{"compound": "InGaZnO4 (amorphous, low density, 4.75 g/cm³)", "system": "In atom (neighbours O at 2.04, 2.06, 2.13, 2.18 and 2.31 Å; nearest metal Ga at 2.92 Å; 4.5 Å from the defect) at an O vacancy (charge +1; the missing O was bonded to 1 In and 3 Zn; nearest metals In at 2.1 Å, Zn at 2.1 Å, Zn at 2.4 Å, Zn at 3.0 Å and Zn at 3.1 Å)", "method": "LAK on r2SCAN geometries", "remark": "not checked against measurements; a learned potential made the glass; it may ionize in a larger cell; the isotropic part lacks core polarization; this form is never the stable one in HSE06", "isotropic hyperfine parameter a for In-115 [MHz]": 217, "¹¹⁵In HFCC (smallest-magnitude principal component) [MHz]": 214, "¹¹⁵In HFCC (intermediate-magnitude principal component) [MHz]": 214, "principal hyperfine parameter A_ii of ¹¹⁵In (largest in magnitude) [MHz]": 224}